Simulation summary

| Compound | Symmetry | System | Functional | Remark | Result | experiment |
|---|---|---|---|---|---|---|
| Hf2Ta3 | C2/m | - | LDA (VWN) | - | density of states within about 0.2 eV of the Fermi level 1.252 states/eV per atom | - |
| tetragonal SnCd2GeAs4 | I-42m, #121 | neutral missing tin atom, 32-atom supercell | r2SCAN meta-GGA | - | density of states within about 0.4 eV of the Fermi level 0.363 states/eV per atom | - |
| cubic IrPTe(001) slab | P213, #198 | slab thickness = 9.0 Å | GGA-PBEsol | - | ionization energy 4.90 eV | - |
| AlZn2Au2 | - | (010) surface slab, ~14 Å thick, indexed on the ordered crystal's axes, outermost Au replaced by Cu | GGA-PBEsol | doubtful: the cells may differ in a second way, such as a distortion that only some of them made, so their differences needn't come from the stated change | density of states within about 0.2 eV of the Fermi level 0.314 states/eV per atom | - |
| monoclinic GaZnAg3Mg(100) slab | P21/m, #11 | slab thickness = 14.8 Å | GGA-PBEsol | - | surface energy 1.08 J/m2 | - |
| monoclinic Pt2La3Ge4(010) slab | C2/m, #12 | slab thickness = 6.5 Å | HSE06 hybrid DFT | - | density of states within about 0.2 eV of the Fermi level 0.458 states/eV per atom | - |
| rock salt ZnO(110) slab | Fm-3m, #225 | slab thickness = 9.1 Å | HSE03 | - | ionization energy 5.99 eV | ZnO (P63mc): ionisation energy = 7.92 eV |
| SrAuIn | Pnma | (100) surface, 15.3 Å film | GGA-PBEsol | - | surface energy 0.89 J/m2 | - |
| tetragonal CrNa2KO4 | I-42m, #121 | potassium-site rubidium, 1 out of 4 | HSE06 hybrid DFT | doubtful: it includes the strain energy of another functional's geometry | substitution energy 0.01 eV | - |
| Heusler InPd2Sc(110) slab | Fm-3m, #225 | slab thickness = 4.6 Å | rVV10 | - | density of states within about 0.2 eV of the Fermi level 0.594 states/eV per atom | - |
| ζ′-SnAu5 | - | - | HSE12s | - | density of states within about 0.4 eV of the Fermi level 0.220 states/eV per atom | - |
| monoclinic PdYGe2(010) slab | P21/m, #11 | slab thickness = 8.5 Å | optPBE-vdW | - | density of states within about 0.2 eV of the Fermi level 0.495 states/eV per atom | - |
| monoclinic GaIr2Ti8(110) slab | C2/m, #12 | slab thickness = 4.1 Å | DFT-LDA | - | work function 2.99 eV | - |
| VIr7 | Fm-3m | neutral N interstitial, 32-atom cell | DFT-LDA | - | density of states within about 0.4 eV of the Fermi level 0.775 states/eV per atom | - |
| TaSn3S4Se4 | P2/m | Br substituting for Se (next to 3 Sn), 1 in 8 | HSE06+D3(BJ) | - | density of states within about 0.4 eV of the Fermi level 0.211 states/eV per atom | - |
| tetragonal Ce2MgSi2 | P4/mbm, #127 | neutral silicon-on-magnesium antisite defect, 30-atom supercell | GGA-PBEsol | - | density of states within about 0.4 eV of the Fermi level 3.164 states/eV per atom; net spin moment of the cell 7.57 μB; largest spin moment on one atom 0.545 μB | - |
| tetragonal RhU2C2(001) slab | I4/mmm, #139 | slab thickness = 18.5 Å | CHGNet 0.3.0 (machine-learned potential) | - | surface energy 1.61 J/m2 | - |
| beta1-Cu3Al | Fm-3m | Pd substituting for Al, 25% Pd | SCAN | - | density of states within about 0.4 eV of the Fermi level 0.298 states/eV per atom | - |
| cubic AuCo3N | Pm-3m, #221 | neutral missing cobalt atom, relative to the pure elements, supercell of 35 atoms | GGA-PBEsol | - | defect formation energy 0.83 eV | - |
| tetragonal InAu5Ca4(110) slab | P4/mmm, #123 | slab thickness = 5.0 Å | HSE06 hybrid DFT | doubtful | density of states within about 0.2 eV of the Fermi level 0.417 states/eV per atom | - |
| triclinic Sn3Au8Ca3 | P-1, #2 | neutral tin-on-calcium antisite defect (next to 12 Au and 4 Sn), 28-atom supercell | r2SCAN+SOC | - | density of states within about 0.4 eV of the Fermi level 0.368 states/eV per atom | - |
| Pt4S2Se3Te3 | P1 | - | r2SCAN+D3(BJ) | - | density of states within about 0.4 eV of the Fermi level 0.284 states/eV per atom | - |
| PtPdAgGa | P4mm | - | MS1 | doubtful: it includes the strain energy of another functional's geometry | energy of formation -0.45 eV/atom | - |
| V3Cr | P4/mmm | Nb substituting for V (14-fold site), 1 in 24 | HSE06 hybrid DFT | - | density of states within about 0.4 eV of the Fermi level 0.918 states/eV per atom | - |
| trigonal PtSnZr2Se8 | P3m1, #156 | neutral platinum-on-zirconium antisite defect (site 1 of 2), 36-atom supercell | r2SCAN+D3(BJ) | - | mean outward shift of the defect site's first shell of neighbours -0.126 Å; largest shift of a host atom 0.128 Å | - |
| Co4Fe | - | (0001) surface slab, parent-cubic {111} orientation, thickness of about 8 Å, with replacement of the outermost cobalt by nickel | vdW-DF2 | - | net moment 1.67 μB/atom | - |
| tetragonal InAlPt4Ti4Sb2 | I-4, #82 | - | r2SCAN meta-GGA | - | energy of formation -0.96 eV/atom | - |
| BaRuZnP | P4/nmm | - | r2SCAN meta-GGA | - | density of states within about 0.2 eV of the Fermi level 0.422 states/eV per atom | - |
| orthorhombic ZnMg2CdTe4 | Pmm2, #25 | - | HSE06 hybrid DFT | - | mean distance from Mg to its 4 nearest neighbours 2.788 Å | - |
| orthorhombic PtKRbTe2 | Imm2, #44 | - | r2SCAN meta-GGA | - | lattice constant a 4.004 Å; lattice constant b 8.079 Å; lattice constant c 10.55 Å; density 5.593 g/cm³; mean distance to the nearest neighbour 3.026 Å; shortest distance between two atoms 2.659 Å | - |
| ScPd2Sn | P63/mmc | - | PET-MAD-S 1.6 (machine-learned potential) | - | energy of formation -0.84 eV/atom | - |
| orthorhombic ordered Zr0.5Ti0.5O2 | Pmc21, #26 | - | GGA-PBEsol | - | median energy of the optical transitions 6.674 eV | - |